When the fcc Rh Σ9 (221)[1-10] symmetrical tilt grain boundary containing Sn (substitutional at Rh site, 2.31 solute atoms/nm²) is calculated with DFT-r2SCAN, the minimum Sn-Rh distance is 2.69 angstrom, the q_Bader(Sn solute) is 0.86 e and the expansion normal to the boundary relative to the clean boundary is 0.09 angstrom.